crystal & system & functional & remark & nuclear quadrupole coupling constant C_Q of ¹⁷O [MHz] & EFG asymmetry parameter η \\
\hline
low-density non-crystalline InGaZnO4 (mass density 5.24 g/cm³) & O atom (bonded to 2 In and 2 Zn at 1.99 to 2.63 Å), defect-free, melt-quenched sample 7 & DFT (r2SCAN) & such values missed their lab check; a learned potential made the glass & 2.12 & 0.64 \\